Q: What does HSE06 give for P on In's site in Ba3In2P4 [C2/c]?
A: The transition level above valence band (+2/0) is 0.61 eV, the transition level below conduction band (+2/0) is 1.21 eV, the transition level above valence band (0/-2) is 1.44 eV and the transition level below conduction band (0/-2) is 0.38 eV.

Task: estimate the HSE06 result for F_Se in orthorhombic sodium triselenide [No. 62] (4c lattice site at (0.25, 0.25, 0.84) in reduced coordinates).
Answer: transition level above valence band (+1/-1) 0.39 eV and transition level below conduction band (+1/-1) 1.00 eV

Q: What does HSE06 give for a nearest-neighbor La_Hf–Ta_Hf pair in monoclinic ordered Hf₀.₅Zr₀.₅O₂ [No. 7] (ordered alloy structure) (remark: the host may rearrange around La_Hf–Ta_Hf(+2))?
A: The transition level above valence band (+2/+1) is 0.42 eV and the transition level below conduction band (+2/+1) is 5.16 eV.

Task: estimate the r2SCAN result for a tetragonal BiCu₂O₄(211) slab [No. 88] (outermost layer BiO, subsurface O, from the bulk band edges).
Answer: electron affinity 4.55 eV

Q: What does r2SCAN give for a monoclinic Sr₈RhSi₂O₁₄(201̄) slab [No. 5] (outermost layer O, subsurface SiO, from the bulk band edges)?
A: The ionization potential is 4.66 eV.

Q: What does HSE06 give for the (101) surface of GdMoO4 [I41/amd] (ending in Gd over 2 O, from the bulk band edges)?
A: The ionization potential is 3.20 eV.

Task: estimate the r2SCAN+U result for a double perovskite barium manganese tungstate(100) slab (outermost layer O, subsurface 2 Ba and, on the other side, outermost layer MnWO₄, subsurface O).
Answer: mean surface energy 1.16 J/m², filled surface states above valence top 0.73 eV and mean tensile surface stress averaged over directions 1.6 N/m

Task: estimate the r2SCAN result for a nearest-neighbor F_O–Y_Hf pair in monoclinic hafnium oxide [No. 14].
Answer: binding energy (positive if they attract) (F_O(+1) + Y_Hf(-1) → F_O–Y_Hf(0)) 0.50 eV

Task: estimate the HSE06 result for a nearest-neighbor La_Zr–N_O pair in tetragonal zirconium silicate [No. 141] (remark: shallow levels aren't counted).
Answer: lowest stable charge -2 e

Q: What does r2SCAN give for an orthorhombic Sr₁₀Al₄Si₆O(011) slab [No. 71] (outermost layer SrO, subsurface Si and, on the other side, outermost layer Si, subsurface Sr)?
A: The mean surface energy is 0.82 J/m² and the mean tensile surface stress averaged over directions is 0.6 N/m.

Q: What does HSE06 give for an orthorhombic Cs₃HgCl₅(011) slab [No. 62] (outermost layer Cl, subsurface Cl and Cs, from the bulk band edges)?
A: The ionization potential is 7.40 eV.

Q: What does PBE0 give for a nearest-neighbor C_O–Ca_Ga pair in monoclinic gallium oxide?
A: The transition level above valence band (0/-2) is 4.07 eV.

Q: What does r2SCAN+rVV10 with HSE06 band edges give for Te_Mg in orthorhombic magnesium telluromolybdate [No. 18] (defect formation energy minimized over growth conditions) (remark: further charges may be stable)?
A: The formation energy with Fermi level at valence band top (charge +2) is -3.30 eV.

Task: estimate the r2SCAN result for the (001) surface of TiMo5Si2 [P-4m2] (ending in Mo2Si over Mo).
Answer: work function 4.59 eV

Task: estimate the r2SCAN result for a tetragonal ScNi₂P₂(101) slab [No. 139] (outermost layer P, subsurface Ni).
Answer: surface energy 1.62 J/m²

Task: estimate the r2SCAN result for a dilute Mn dopant in hexagonal ZrRhSn [No. 190] (remark: it replaces Sn).
Answer: heat of solution at saturation 0.38 eV, change of volume -3.2 Å³ per solute atom and solute moment 4.0 μB